{"formula": "ZrTi3Si4", "sg": "Cmc21", "case": "neutral missing Zr atom, 32-atom cell, from the pure elements", "xc": "r2SCAN+D3(BJ)", "remark": "doubtful: it includes the strain energy of another functional's geometry", "formation energy [eV]": 4.0}
{"formula": "cobalt blue (CoAl2O4)", "case": "neutral missing O atom, 56-atom cell, from the pure elements", "xc": "r²SCAN", "formation energy [eV]": 6.4}
{"formula": "SnGe2SiO8", "sg": "C2/m", "case": "neutral Si-on-Ge antisite, 36-atom cell, from the pure elements", "xc": "GGA-PBEsol", "remark": "doubtful", "formation energy [eV]": -2.7}
{"formula": "CSi4", "sg": "C2/m", "case": "neutral missing Si atom (site 2 of 4), 30-atom cell, Si-rich", "xc": "revPBE", "remark": "doubtful: it includes the strain energy of another functional's geometry", "formation energy [eV]": 0.6}
{"formula": "fluorite-type Al2Cu", "sg": "Fm-3m", "case": "neutral missing Cu atom, 24-atom cell, Al-rich", "xc": "PBEsol+D3(BJ)", "remark": "doubtful: it includes the strain energy of another functional's geometry", "formation energy [eV]": 1.5}
{"formula": "Mo3IrCuAl3", "sg": "P3m1", "case": "neutral Ir on the Cu site, 32-atom cell, from the pure elements", "xc": "LDA", "remark": "doubtful: it includes the strain energy of another functional's geometry", "formation energy [eV]": -2.2}
{"formula": "sellaite (magnesium difluoride)", "case": "neutral missing Mg atom, 24-atom cell, Mg-rich", "xc": "GGA-PBEsol", "remark": "doubtful", "formation energy [eV]": 13.0}
{"formula": "AlInO3", "sg": "R3c", "case": "neutral missing O atom, 40-atom cell, from the pure elements", "xc": "GGA-PBE", "remark": "doubtful: it includes the strain energy of another functional's geometry", "formation energy [eV]": 4.5}